Simulation summary

Within GGA-PBE, CSiO<sub>4</sub> [Cmmm, no. 65] is found to have a lowest zone-centre optic mode frequency (negative when imaginary) of -742.6 cm-1, a direction-averaged optical dielectric constant of 5.474 and a static refractive index n(0) averaged over directions of 2.340.
Within GGA-PBEsol, MgMn [Pm-3m, no. 221] (remark: not the ground state; without LO-TO splitting) is found to have a highest Γ-point phonon frequency of 282 cm-1.